TiN(100) surface without adsorbates, one impact of a neutral 5 eV O atom, incident along the normal, on a line that passes 1.08 Å from N at the top and 1.12 Å from Ti 0.2 Å below the top, slab at 0 K / r2SCAN molecular dynamics (remark: not checked against measurements; one trajectory, not a mean) / relaxed depth of the O that stays (below the host's highest atom, negative above it): -2.1 Å / number of the slab's bonds left broken (between the atoms that remain, after relaxing): 0.00